According to r2SCAN meta-GGA, tetragonal Ca₁₂Ga₁₄O₃₃ (I4̄, no. 82) has a net spin moment of 0.00 Bohr magnetons per atom.
According to DFT (PBEsol), orthorhombic ScHf₂Sb (Cmcm, no. 63) has a net spin moment of 0.00 Bohr magnetons per atom.